Simulation summary

When a coherent epitaxial Ni film on Ag(110) is calculated with r2SCAN+rVV10 (remark: this method missed its lab check on wetting; two layers have merged into one denser, buckled layer), the differential formation energy per atom of monolayer 2 (reference: unstrained bulk metal) is 0.64 eV and the differential formation energy per atom of monolayer 3 (reference: unstrained bulk metal) is -0.06 eV.
We ran RPBE on a coherent epitaxial Pt film on Au(110) (remark: the same calculation in r2SCAN+rVV10 missed its lab check on wetting; two layers have merged into one denser, buckled layer; includes a change of the substrate itself) and found that its differential formation energy per atom of monolayer 2 (reference: unstrained bulk metal) is -0.01 eV.
When a coherent epitaxial Co film on Ag(110) is calculated with RPBE (remark: the same calculation in r2SCAN+rVV10 missed its lab check on wetting; two layers have merged into one denser, buckled layer), the differential formation energy per atom of monolayer 2 (reference: unstrained bulk metal) is 0.60 eV and the differential formation energy per atom of monolayer 3 (reference: unstrained bulk metal) is -0.07 eV.
When a pseudomorphic Os film on the bare cubic TaN(100) surface is calculated with rev-vdW-DF2 (remark: the same calculation in r2SCAN+rVV10 missed its lab check on wetting; depends on the slab's thickness, as the crystal is unstable; a layer relaxed to another structure in this method; includes a change of the substrate itself; a form with a torn or sheared substrate is lower; a soft, vacancy-free slab, unlike the real crystal; the slab's layers can slide, which moves energies by 0.2 eV), the differential formation energy per atom of monolayer 2 (reference: unstrained bulk metal) is 0.60 eV.
We ran RPBE on a coherent epitaxial Ni film on Pd(100) (remark: the same calculation in r2SCAN+rVV10 missed its lab check on wetting; the slab's magnetism may be an artefact) and found that its differential formation energy per atom of monolayer 2 (reference: unstrained bulk metal) is 0.05 eV, its differential formation energy per atom of monolayer 3 (reference: unstrained bulk metal) is 0.13 eV and its energy per atom to bury the first monolayer beneath the top substrate layer is -0.43 eV.
When pseudomorphic V on Ir(100) is calculated with rev-vdW-DF2 (remark: the same calculation in r2SCAN+rVV10 missed its lab check on wetting; a layer relaxed to another structure in this method), the differential formation energy per atom of monolayer 2 (reference: unstrained bulk metal) is -0.08 eV and the differential formation energy per atom of monolayer 3 (reference: unstrained bulk metal) is 0.15 eV.
When pseudomorphic Cu on bare cubic TaN(100) is calculated with rev-vdW-DF2 (remark: the same calculation in r2SCAN+rVV10 missed its lab check on wetting; depends on the slab's thickness, as the crystal is unstable; includes a change of the substrate itself; a form with a torn or sheared substrate is lower; a soft, vacancy-free slab, unlike the real crystal; the slab's layers can slide, which moves energies by 0.2 eV), the differential formation energy per atom of monolayer 2 (reference: unstrained bulk metal) is -0.27 eV.
When a coherent epitaxial Rh film on Mo(100) is calculated with RPBE (remark: the same calculation in r2SCAN+rVV10 missed its lab check on wetting; a stack has a lower form in a 2×2 cell), the differential formation energy per atom of monolayer 2 (reference: unstrained bulk metal) is 0.35 eV and the differential formation energy per atom of monolayer 3 (reference: unstrained bulk metal) is 0.30 eV.
We ran r2SCAN+rVV10 on a coherent epitaxial Zn film on Pd(111) (remark: this method missed its lab check on wetting; the program warned about an electronic state; the slab's magnetism may be an artefact) and found that its differential formation energy per atom of monolayer 2 (reference: unstrained bulk metal) is -0.09 eV, its differential formation energy per atom of monolayer 3 (reference: unstrained bulk metal) is -0.02 eV and its energy per atom to bury the first monolayer beneath the top substrate layer is -0.46 eV.
We ran rev-vdW-DF2 on a coherent epitaxial Fe film on Pd(111) (remark: the same calculation in r2SCAN+rVV10 missed its lab check on wetting; a layer relaxed to another structure in this method) and found that its differential formation energy per atom of monolayer 2 (reference: unstrained bulk metal) is 0.14 eV and its differential formation energy per atom of monolayer 3 (reference: unstrained bulk metal) is 0.27 eV.
We ran rev-vdW-DF2 on a coherent epitaxial Nb film on Au(100) (remark: the same calculation in r2SCAN+rVV10 missed its lab check on wetting; a layer relaxed to another structure in this method) and found that its differential formation energy per atom of monolayer 2 (reference: unstrained bulk metal) is -0.27 eV and its differential formation energy per atom of monolayer 3 (reference: unstrained bulk metal) is 0.29 eV.
When a coherent epitaxial Ni film on Pt(100) is calculated with r2SCAN+rVV10 (remark: this method missed its lab check on wetting; the program warned about an electronic state), the differential formation energy per atom of monolayer 2 (reference: unstrained bulk metal) is 0.16 eV and the differential formation energy per atom of monolayer 3 (reference: unstrained bulk metal) is 0.15 eV.
We ran RPBE on a pseudomorphic Re film on the bare cubic TaN(100) surface (remark: the same calculation in r2SCAN+rVV10 missed its lab check on wetting; depends on the slab's thickness, as the crystal is unstable; includes a change of the substrate itself; a form with a torn or sheared substrate is lower; a soft, vacancy-free slab, unlike the real crystal; the slab's layers can slide, which moves energies by 0.2 eV) and found that its differential formation energy per atom of monolayer 2 (reference: unstrained bulk metal) is -0.65 eV.
When pseudomorphic V on clean Ti-terminated TiN(111) is calculated with PBEsol (remark: the same calculation in r2SCAN+rVV10 missed its lab check on wetting; the slab's magnetism may be an artefact; a layer relaxed to another structure in this method), the differential formation energy per atom of monolayer 2 (reference: unstrained bulk metal) is -0.15 eV and the differential formation energy per atom of monolayer 3 (reference: unstrained bulk metal) is 0.47 eV.
We ran r2SCAN+rVV10 on a coherent epitaxial Ni film on V(110) (remark: this method missed its lab check on wetting; the slab's magnetism may be an artefact) and found that its differential formation energy per atom of monolayer 2 (reference: unstrained bulk metal) is 0.33 eV, its differential formation energy per atom of monolayer 3 (reference: unstrained bulk metal) is 0.22 eV and its energy per atom to bury the first monolayer beneath the top substrate layer is 0.43 eV.
When a pseudomorphic Mo film on the bare cubic TaN(100) surface is calculated with PBEsol (remark: the same calculation in r2SCAN+rVV10 missed its lab check on wetting; depends on the slab's thickness, as the crystal is unstable; includes a change of the substrate itself; a soft, vacancy-free slab, unlike the real crystal; the slab's layers can slide, which moves energies by 0.2 eV), the differential formation energy per atom of monolayer 2 (reference: unstrained bulk metal) is -0.39 eV.
We ran rev-vdW-DF2 on a coherent epitaxial Ni film on Au(110) (remark: the same calculation in r2SCAN+rVV10 missed its lab check on wetting; two layers have merged into one denser, buckled layer; includes a change of the substrate itself; a form with a torn or sheared substrate is lower) and found that its differential formation energy per atom of monolayer 2 (reference: unstrained bulk metal) is 0.85 eV.